Computed values

derived from G0W0 with the Bethe-Salpeter equation (from r2SCAN) run on PbFCl-type barium hydride chloride finished: calculated distance of the optical gap E_opt from 3.9 eV = 1.34 eV
r²SCAN run on Pd3Bi2 (Pmmn) finished: formation energy = -0.25 eV/atom
r²SCAN run on monoclinic Rb4P2O7 (Cm, no. 8) finished: volume per atom = 19.0 Å3/atom
r²SCAN run on BaSb2O6 (P-31m) finished: optical dielectric constant calculated with r2SCAN = 3.21
GGA-PBE run on face-centered cubic cobalt finished: crystal density = 8.97 g/cm3, decomposition energy (negative if stable) = 16 meV atom⁻¹, cohesive energy = 5.00 eV/atom, DOS(E_F) = 1.21 per eV per atom; vs measured: density 8.7 g/cm³ (β, 293 K), cohesive energy 440 kJ/mol (fcc, heat of atomization at 298 K)
r²SCAN run on monoclinic CuNi2(HPO4)2(OH)2 (P2_1/c, no. 14) finished: magnetization M = 0.00 μ_B/atom
GGA-PBEsol run on tetragonal NdCu2Ge2 (I4/mmm, no. 139) finished: volume per atom = 17.0 Å3/atom
r²SCAN run on orthorhombic Rb3Ag2Au5 (Cmmm, no. 65) finished: volume per atom = 27.9 Å3/atom